Calculated properties

[HSE06 with r²SCAN's spin-orbit shift] vertical phosphorene/In2Se3-tet heterostructure of monolayers: theoretical band gap of In2Se3-tet = 1.50 eV, theoretical band gap of phosphorene = 1.55 eV
[HSE06 with r²SCAN's spin-orbit shift] vertical WTeS/MoSTe heterostructure of monolayers: theoretical band gap of MoSTe = 1.49 eV, theoretical band gap of WTeS = 1.65 eV
[HSE06 with r²SCAN's spin-orbit shift] vertical PbBi2Te4/antimonene heterostructure of monolayers (remark: unreliable, as it has next to no gap): theoretical band gap of antimonene = 1.47 eV
[HSE06 with r²SCAN's spin-orbit shift] vertical SnSe2/HfNBr heterostructure of monolayers: theoretical band gap of HfNBr = 2.97 eV, theoretical band gap of SnSe2 = 1.45 eV
[HSE06 with r²SCAN's spin-orbit shift] Bi2Te2Se on SnS2: theoretical band gap of SnS2 = 2.46 eV
[HSE06 with r²SCAN's spin-orbit shift] MoTeS on PtSTe: theoretical band gap of PtSTe = 1.23 eV, theoretical band gap of MoTeS = 1.49 eV
[HSE06 with r²SCAN's spin-orbit shift] vertical PtSeS/PtS2 heterostructure of monolayers: theoretical band gap of PtS2 = 2.62 eV, theoretical band gap of PtSeS = 2.11 eV
[HSE06 with r²SCAN's spin-orbit shift] vertical GeBi2Te4/antimonene heterostructure of monolayers: theoretical band gap of antimonene = 1.47 eV
[HSE06 with r²SCAN's spin-orbit shift] vertical In2Se3-oct/InSe heterostructure of monolayers: theoretical band gap of InSe = 2.39 eV, theoretical band gap of In2Se3-oct = 1.50 eV
[HSE06 with r²SCAN's spin-orbit shift] vertical MoSeS/WTe2 heterostructure of monolayers: theoretical band gap of WTe2 = 1.14 eV, theoretical band gap of MoSeS = 1.94 eV
[HSE06 with r²SCAN's spin-orbit shift] vertical WSSe/MoSe2 heterostructure of monolayers: theoretical band gap of MoSe2 = 1.79 eV, theoretical band gap of WSSe = 1.90 eV
[HSE06 with r²SCAN's spin-orbit shift] vertical PtTeS/MoxW1−xSe2 (x = 0.5) heterostructure of monolayers (remark: unreliable, as it has next to no gap): theoretical band gap of Mo0.5W0.5Se2 = 1.76 eV, theoretical band gap of PtTeS = 1.23 eV